Calculated properties

Formula & Symmetry & Functional & Excess enthalpy over a mechanical mixture of Cm In$_{2}$Ga$_{4}$Se$_{3}$S$_{3}$ and Cm Al$_{2}$Ga$_{4}$Se$_{3}$S$_{3}$ [meV atom⁻¹] \\
\hline
Ga4InAlSe3S3 & Cm, monoclinic & PBE+D3(BJ) & 3.309 \\